Within HSE06, Cu7In (Fm-3m) is found to have a lowest optical phonon at the zone centre (negative if imaginary) of 73.59 cm⁻¹.
rock-salt TaC (Fm-3m) (-0.8% biaxial strain in the (001) plane) was studied in MACE-MPA-0 (machine-learned potential), where its lowest optical phonon at the zone centre (negative if imaginary) equals 444.8 cm⁻¹.
trigonal lanthanum yttrium copper oxide LaYCu₂O₄ (#164) was studied in GGA-PBEsol, where its lowest optical phonon at the zone centre (negative if imaginary) equals 33.24 cm⁻¹.
Within PET-MAD-S 1.6 (machine-learned potential), Sr2SH2 (P-3m1) is found to have a lowest optical phonon at the zone centre (negative if imaginary) of 105.0 cm⁻¹.
tetragonal zinc cadmium mercury selenide Zn₂CdHgSe₄ (#121) was studied in PET-OMAD-S (machine-learned potential), where its lowest optical phonon at the zone centre (negative if imaginary) equals 41.06 cm⁻¹.
tetragonal intermetallic Pt₄In₃Sn (#139) was studied in PET-OMAD-S (machine-learned potential), where its lowest optical phonon at the zone centre (negative if imaginary) equals 34.24 cm⁻¹.
Within PET-MAD-S 1.6 (machine-learned potential), cubic cadmium lead selenide Cd₃PbSe₄ (#221) is found to have a lowest optical phonon at the zone centre (negative if imaginary) of 35.61 cm⁻¹.
Within PET-MAD-S 1.6 (machine-learned potential), tetragonal Hg₃SeTe₂ (#119) is found to have a lowest optical phonon at the zone centre (negative if imaginary) of 16.52 cm⁻¹.
triclinic C₅H₉NO₃S (#1) (under 3 GPa) was studied in r2SCAN+D3(BJ), where its lowest optical phonon at the zone centre (negative if imaginary) equals 97.66 cm⁻¹.
BiPb2TaO6 (I4/m) was studied in GGA-PBEsol, where its lowest optical phonon at the zone centre (negative if imaginary) equals -128.3 cm⁻¹.
A 2D sheet of potassium oxide (K₂O) was studied in GGA-PBEsol, where its lowest optical phonon at the zone centre (negative if imaginary) equals 130.1 cm⁻¹.
NaBaAgHfS4 (I-4) was studied in GGA-PBEsol, where its lowest optical phonon at the zone centre (negative if imaginary) equals 28.43 cm⁻¹, its mean electronic relative permittivity equals 5.732 and its long-wavelength refractive index (mean over directions) equals 2.394.
orthorhombic titanium germanide TiGe (#65) was studied in HSE06, where its lowest optical phonon at the zone centre (negative if imaginary) equals 108.5 cm⁻¹.
Within SevenNet-0+D3(BJ) (machine-learned potential), tetragonal NiSr₂SO₆ (#87) (remark: doubtful) is found to have a lowest optical phonon at the zone centre (negative if imaginary) of 126.0 cm⁻¹.
tetragonal lutetium scandium zinc nitride LuSc₂ZnN (#123) was studied in GGA-PBEsol, where its lowest optical phonon at the zone centre (negative if imaginary) equals 109.0 cm⁻¹.
Within GGA-PBEsol, monoclinic intermetallic ZrTi₂V₆ (#12) is found to have a lowest optical phonon at the zone centre (negative if imaginary) of 73.21 cm⁻¹.